First-principles data

## hydroxylated bixbyite Y2O3(111), with 3.1 bridging OH per nm², after adsorbing 3.1 HF per nm², 1.94 nm² cell
r2SCAN+rVV10 results
remark: a rebuilt layer, which a real surface needn't reach; from a provisional projection
mean ICOHP per F–Y bond for added F coordinated to 4 Y and lying more than 0.6 Å below at least one of them: -2.30 eV
bond order (ICOBI) averaged over the bonds from added F to its Y neighbours (4 bonded, one or more over 0.6 Å higher than the F): 0.22